At the r²SCAN+rVV10 level, WF6 adsorption on isolated single-layer h-BN without a substrate (non-dissociative adsorption, θ = 0.74 nm⁻²) shows a d_min(W_ads···B_surf), nonbonded of 4.00 Å and a largest W-F bond length change upon adsorption of 0.001 Å.